Within r2SCAN, HfSc5Au8 (space group Cmmm) is found to have an energy of mixing from Sc3Au4 and Hf3Au4 in the I4/mmm structure of 25.67 meV/atom.